First-principles data

With DFT-r2SCAN, we obtain for SrIrAl2 intermetallic (space group R-3m) a Fermi-level DOS including spin-orbit effects of 0.32 per eV per atom.
Calculations on lanthanum palladium platinum silicide (La2Pd2Pt4Si) (space group I4/mmm) with DFT-r2SCAN yield a Fermi-level DOS including spin-orbit effects of 0.46 per eV per atom.